Computed values

[hybrid DFT (HSE06)] Fr3OBr (space group P6_3/mmc, #194): calculated bandgap energy = 2.3 eV
[hybrid DFT (HSE06)] InSnSb (space group P3m1, #156), uniaxial strain ∥ [0001]: +1.5%, transverse dimensions constant: calculated bandgap energy = 0.0 eV